First-principles data

SevenNet-l3i5 (machine-learned potential) gives a neutral Cu vacancy (site 3 of 3) in AuCu6Sn5 (space group P-6m2) (36-atom cell, from the pure elements) a formation energy E_f of 0.16 eV.
N12 predicts that neutral v_Al in rhombohedral intermetallic Hf2RuAl3 (space group R-3m) (24-atom host supercell, chemical potentials taken from the elemental phases) has a formation energy E_f of 2.76 eV.